Calculations on AuAgLi₃Br₅ (Imm2, orthorhombic) with r2SCAN+SOC (remark: doubtful: it includes the strain energy of another functional's geometry) yield a formation energy per atom of -1.15 eV/atom.